HSE06+D3(BJ) gives trigonal Hf$_{2}$Zr$_{2}$NbS$_{10}$ [P3m1, No. 156] (at 1 GPa) a theoretical VBM–CBM gap of 0.00 eV.
r2SCAN gives rhombohedral Pb$_{5}$SnZnSe$_{7}$ [R3m, No. 160] (at 3 GPa) (remark: doubtful: the gap is so narrow that the bands may be crossed or inverted) a theoretical VBM–CBM gap of 0.10 eV.